Task: estimate the r²SCAN+rVV10 result for a neutral Pb atom on Si's site in clean Si(111) 2×2 surface with Si adatoms (surface cell area 1.54 nm²).
Answer: mean length of the Pb atom's bonds to the host (in an adatom's place) 2.85 Å, mean length of the Pb atom's bonds to the host (in the top atomic layer (a site that bears an adatom)) 2.72 Å, mean Pb–host bond distance, first atomic layer (threefold site) 2.70 Å, bond length averaged over all bonds from a second-atomic-layer Pb atom to the host lattice 2.65 Å, d$_{mean}$ of the Pb–host bonds, Pb in the 3rd atomic layer 2.62 Å and mean distance from lead in the sixth atomic layer to its bonded host neighbours 2.58 Å